The reaction O-H* + WCl5 → O-WCl4* + HCl at a full inhibitor layer of acetylacetone (enol) (bound by Hacac + OH* → C5H7O2* + H2O; 3.6 per nm²), less one molecule per cell, on OH-terminated amorphous Al2O3 (7.2 OH nm⁻²) (1.11 nm² cell) was studied in HSE06-D3(BJ)//r²SCAN+rVV10 (remark: not checked against measurements; a product has no bond to the surface, and might desorb; a surface atom is drawn up, over an unknown barrier; one patch of a glass that a learned potential made; the slab has a lower form), where its reaction energy from the separated reactants to the adsorbed products equals -2.11 eV and its E(separated products) − E(separated reactants) equals -1.72 eV.